First-principles data

β-ZrF4 (100) surface, reaction ZrBr* + F* + HBr(g) → ZrBr2* + HF(g) at a top Zr atom (originally bonded to 6 F), 1.54 nm² supercell by r2SCAN+rVV10 (remark: not checked against measurements; a state may be metastable) => ΔE of ligand uptake 0.35 eV
titanium-doped HfO2 in the polar Pca2_1 phase, Ti on 6.25% of cation sites, (001) film with εxx = εyy = 0% in the film plane, one quasirandom Hf30Ti2O64 supercell, monodomain, index 1 for the long axis, index 3 for the polarization direction relative to fluorite by PBEsol (remark: not checked against measurements) => piezoelectric stress coefficient e33 -1.50 C m⁻², piezoelectric stress coefficient e31 -2.12 C m⁻², piezoelectric stress coefficient e32 -1.70 C m⁻², piezoelectric stress coefficient e15 -0.38 C m⁻², piezoelectric stress coefficient e24 0.70 C m⁻²
(0001) face of beta-Si3N4 bearing 6.0 NH2 and 6.0 NH species per square nanometre, C atom (in C8H10O2Ru; bonded to O and Ru; one of 2 alike) of the adsorbed product of the step Ru(dmbd)(CO)3 → Ru(dmbd)(CO)2* + CO (dmbd = 2,3-dimethylbutadiene), 0.67 nm⁻² coverage by r2SCAN ΔSCF on r2SCAN+rVV10 geometries (remark: not checked against measurements; the product may have lower forms) => core-level C 1s binding-energy shift (relative to C bonded to O and Ru in gaseous Ru(dmbd)(CO)3) -2.55 eV, initial-state part of the C 1s shift (relative to C bonded to O and Ru in gaseous Ru(dmbd)(CO)3) -1.57 eV, final-state (screening) part of the C 1s shift (relative to C bonded to O and Ru in gaseous Ru(dmbd)(CO)3) -0.98 eV
silicon (Si), C-In pair (C_i–In_Si), charge -1, Cs symmetry, local vibrational mode: the highest of 3 by r2SCAN => KE(defect C)/KE(mode) 0.83, higher of the kinetic energy distribution (KED) fractions for the 2 silicon atoms 1.78 Å from the defect's carbon 0.07, kinetic energy fraction of the mode localized on a Si neighbor at 1.76 Å from the defect C 0.05, squared amplitude of the normalised mass-weighted eigenvector on a Si atom 1.78 Å from the defect C, smaller of 2 such values 0.04, angle of the mode eigenvector to a ⟨111⟩ axis at the defect's carbon atom 13 °
gold adatom on cobalt (0001) by RPBE (remark: the same calculation in r2SCAN+rVV10 missed its lab check on barriers) => hopping barrier along the easiest diffusion direction 0.073 eV
substitutional Ag on Co sites at the Σ11 (113)[1-10] symmetric tilt grain boundary of fluorite-type CoSi2, solute coverage of one atom per 0.94 nm² by PBEsol (remark: not checked against measurements) => minimum segregation energy over all sites, relative to a substitutional site in bulk CoSi2 (negative if bound) -0.76 eV
Gd/Si co-doped ZrO2 (12.5/6.25 cat.%, antipolar o-phase, Pbca) with 3.12% of its O sites vacant for charge balance, stress-free, Zr26Gd4Si2O62 SQS supercell, one configuration by LDA (remark: not checked against measurements) => minimum pseudocubic lattice parameter 5.030 Å, intermediate pseudocubic lattice constant 5.079 Å, longest pseudocubic axis 5.204 Å
clean (110) surface of NiAl, Si atom (bonded to O and 3 C) of intact adsorbed SiMe3(OMe), 1.08 nm⁻² coverage by r2SCAN ΔSCF on r2SCAN+rVV10 geometries (remark: not checked against measurements) => initial-state part of the Si 2p3/2 shift (relative to Si bonded to O and 3 C in gaseous SiMe3(OMe), after adding the adsorbate-free surface's work function) 1.83 eV
AlN(0001) with 75% of the surface Al atoms bearing NH2 and 25% bearing NH3, reaction N-H* + Mo(NMe2)4 → N-Mo(NMe2)3* + HNMe2 (Mo(NMe2)4 = tetrakis(dimethylamido)molybdenum), 1.00 nm² supercell, gas pressure 10 Pa by transition-state theory on r2SCAN+rVV10 (remark: this method missed its lab check on sticking probabilities; a lower path may exist; a structure isn't fully relaxed; crowded by its periodic images; its electronic state is in doubt; the polar slab has an unscreened field) => log10 of the net rate per site in s⁻¹ at 150 °C, for this reaction in the absence of competing ones -16.1, log10 of the net rate per site in s⁻¹ at 250 °C, for this reaction in the absence of competing ones -13.9, log10 of the net rate per site in s⁻¹ at 350 °C, for this reaction in the absence of competing ones -12.4, log10 of the net rate per site in s⁻¹ at 450 °C, for this reaction in the absence of competing ones -11.2
bare Pt(111), aniline adsorbed, 1.07 nm² cell by RPBE//r2SCAN+rVV10 (remark: not checked against measurements; its electronic state is in doubt) => adsorption energy for molecular (undissociated) adsorption, negative if favourable -0.18 eV
In(CH3)3 adsorbed on the clean In0.5Ga0.5As(110) surface, undissociated, 0.69 molecules/nm² by r2SCAN+rVV10 (remark: partly dissociated, with a bond stretched by over 18%; the alloy is an ordered stand-in) => adsorption-induced deformation energy of the surface 0.69 eV, distortion energy of the adsorbate, E_dist,ads 2.46 eV, ΔE_int of the deformed adsorbate and slab -4.69 eV, nonlocal dispersion contribution to the adsorption energy -0.39 eV
4H-SiC(0001) slab whose top-layer Si atoms are each capped with a single H, etch step (*C)3SiH + HF(g) + HF(g) → (*C)3SiF + HF(g) + H2(g) (HF replacing H, with a second HF as the proton's relay), cell area 0.98 nm² by HSE06-D3(BJ)//r2SCAN+rVV10 with a ωB97M-V cluster correction (remark: r2SCAN+rVV10 missed its lab check on barriers; on the hexagonally stacked one of this polytype's two terraces) => activation energy from the adsorbed state 1.74 eV, energy of the transition state with respect to the infinitely separated reactants 1.33 eV, reverse barrier from the adsorbed products 2.90 eV
a-In–Ga–Zn–O with cation ratio In:Ga:Zn = 2:1:2, In atom (bonded to 5 O at 2.08 to 2.22 Å), defect-free quenched configuration #1 by r2SCAN (remark: such values missed their lab check, which had only other elements; a learned potential made the glass) => nuclear quadrupole interaction constant C_Q(¹¹⁵In) 352 MHz, EFG tensor asymmetry 0.59
silanol-terminated SiO2 (α-cristobalite, (101) face) with 4.9 single ≡Si–OH sites per nm², Zn atom (in C6H18HfN3OZn; bonded to O and N, and to 2 O of the surface) of the adsorbed product of the step Zn-O-H* + Hf(NMe2)4 → Zn-O-Hf(NMe2)3* + HNMe2 (earlier: ZnMe2 binds at O-H and loses Me as CH4, then H2O replaces the grafted group's Me with OH, releasing CH4), 0.61 nm⁻² coverage by r2SCAN ΔSCF on r2SCAN+rVV10 geometries (remark: not checked against measurements; the product may have lower forms) => core-level Zn 2p3/2 binding-energy shift (relative to Zn bonded to 2 C in gaseous ZnMe2) -1.26 eV, initial-state part of the Zn 2p3/2 shift (relative to Zn bonded to 2 C in gaseous ZnMe2) -0.59 eV, final-state (screening) part of the Zn 2p3/2 shift (relative to Zn bonded to 2 C in gaseous ZnMe2) -0.67 eV
Cu2O(100) slab with 5.6 bridge-bonded OH per nm² (native Cu oxide model), reaction Ru(EtCp)2 → C14H17Ru* + H* (by C-H scission, and then H2O leaves to the gas; Ru(EtCp)2 = bis(ethylcyclopentadienyl)ruthenium) at a full inhibitor layer of (dimethylamino)trimethylsilane (bound by SiMe3(NMe2) + H* → SiC3H9* + C2H7N; 2.8 per nm²), less one molecule per cell,, surface cell area 1.43 nm² by HSE06-D3(BJ)//r2SCAN+rVV10 (remark: not checked against measurements) => ΔE, separated reactants → adsorbed products 0.25 eV, ΔE_rxn (separated reactants → separated products) 0.73 eV
single F-for-O substitution in an amorphous InGaZnO4 model obtained by cooling at 3 K ps⁻¹, O site coordinated by one Ga (1.85 Å), two Zn (1.97, 2.14 Å) and one In (2.21 Å) in the pristine host, Fermi level at CBM, relative to ½F2 and ½O2 by DD-PBE0 (remark: a learned potential made the glass; not checked against measurements; one site in one model) => E_form, charge state +1 -0.30 eV